Relaxed structures from a DFT study of a free-standing (110) film of 4 cation layers cut from polar orthorhombic (Pca21) ZrO2; polar axis c, bare

They can include metastable forms, forms that only their symmetry keeps from distorting, and reference structures, such as a clean host or a free molecule. Many lattices were held, and may come from another functional. Learned potentials proposed many of the starting structures, and made any amorphous part.

A film (16 O and 8 Zr atoms), relaxed in r2SCAN+rVV10:
24
Lattice="5.0847 0 0 0 7.3097 0 0 0 19.7" pbc="T T F"
O 4.761 1.66 7.024
O 4.761 5.315 7.024
O 2.073 1.662 7.073
O 2.073 5.316 7.073
Zr 0.796 3.489 7.402
Zr 0.796 7.144 7.402
Zr 3.39 1.661 8.561
Zr 3.39 5.316 8.561
O 4.49 3.488 8.828
O 4.49 7.143 8.828
O 2.03 3.489 8.98
O 2.03 7.144 8.98
O 2.997 1.661 10.719
O 2.997 5.316 10.719
O 0.537 1.662 10.872
O 0.537 5.317 10.872
Zr 1.637 3.489 11.138
Zr 1.637 7.144 11.138
Zr 4.231 1.662 12.298
Zr 4.231 5.316 12.298
O 2.955 3.489 12.626
O 2.955 7.144 12.626
O 0.267 3.49 12.676
O 0.267 7.145 12.676
